{"compound": "Ba5(BO3)3F", "space_group": "Pnma", "method": "DFT (r2SCAN)", "second-order elastic constant C44 [GPa]": 15.1, "second-order elastic constant C55 [GPa]": 23.9, "second-order elastic constant C66 [GPa]": 22.2}
{"compound": "monoclinic ZrPtZn11", "space_group": "C2/m, #12", "method": "DFT (r2SCAN)", "second-order elastic constant C46 [GPa]": 3.6}
{"compound": "orthorhombic Mg3In3Sn2", "space_group": "Pmmm, #47", "method": "DFT (r2SCAN)", "second-order elastic constant C11 [GPa]": 55.8, "second-order elastic constant C12 [GPa]": 47.9, "second-order elastic constant C13 [GPa]": 34.7, "second-order elastic constant C22 [GPa]": 58.1, "second-order elastic constant C23 [GPa]": 39.8, "second-order elastic constant C33 [GPa]": 66.0}
{"compound": "cubic Ni2ZrAl", "space_group": "Fm-3m, #225", "method": "DFT (r2SCAN)", "second-order elastic constant C11 [GPa]": 229, "second-order elastic constant C12 [GPa]": 131, "second-order elastic constant C44 [GPa]": 29.1}
{"compound": "ZrCu6Al6", "space_group": "Immm", "method": "DFT (r2SCAN)", "second-order elastic constant C44 [GPa]": 75.7, "second-order elastic constant C55 [GPa]": 91.5, "second-order elastic constant C66 [GPa]": 83.7}
{"compound": "Ca2Hf3O8", "space_group": "C2/m", "method": "DFT (r2SCAN)", "second-order elastic constant C46 [GPa]": -4.5}
{"compound": "CaAuAl3", "space_group": "I4mm", "method": "DFT (r2SCAN)", "second-order elastic constant C11 [GPa]": 127, "second-order elastic constant C12 [GPa]": 36.6, "second-order elastic constant C13 [GPa]": 67.1, "second-order elastic constant C33 [GPa]": 125, "second-order elastic constant C44 [GPa]": 42.7, "second-order elastic constant C66 [GPa]": 43.4}
{"compound": "monoclinic VAsO2", "space_group": "C2/m, #12", "method": "r2SCAN+U", "second-order elastic constant C11 [GPa]": 190, "second-order elastic constant C12 [GPa]": 60.3, "second-order elastic constant C13 [GPa]": 96.5, "second-order elastic constant C22 [GPa]": 241, "second-order elastic constant C23 [GPa]": 69.6, "second-order elastic constant C33 [GPa]": 391}
{"compound": "tetragonal V2Fe2Co2GeSi", "space_group": "P-4m2, #115", "method": "DFT (r2SCAN)", "second-order elastic constant C11 [GPa]": 394, "second-order elastic constant C12 [GPa]": 109, "second-order elastic constant C13 [GPa]": 187, "second-order elastic constant C33 [GPa]": 315, "second-order elastic constant C44 [GPa]": 143, "second-order elastic constant C66 [GPa]": 66.2}
{"compound": "triclinic C28H28Cl2Sn2", "space_group": "P-1, #2", "method": "r2SCAN+rVV10", "second-order elastic constant C44 [GPa]": 6.2, "second-order elastic constant C55 [GPa]": 5.1, "second-order elastic constant C66 [GPa]": 6.5, "second-order elastic constant C14 [GPa]": 1.2, "second-order elastic constant C15 [GPa]": 0.5, "second-order elastic constant C16 [GPa]": 0.0}
{"compound": "orthorhombic C10H6O4N4", "space_group": "Fmmm, #69", "method": "r2SCAN+rVV10", "second-order elastic constant C44 [GPa]": 62.2, "second-order elastic constant C55 [GPa]": 1.4, "second-order elastic constant C66 [GPa]": 1.1}
{"compound": "Sc3CoZn2", "space_group": "P4/mmm", "method": "DFT (r2SCAN)", "second-order elastic constant C11 [GPa]": 139, "second-order elastic constant C12 [GPa]": 58.1, "second-order elastic constant C13 [GPa]": 67.1, "second-order elastic constant C33 [GPa]": 119, "second-order elastic constant C44 [GPa]": 71.9, "second-order elastic constant C66 [GPa]": 66.4}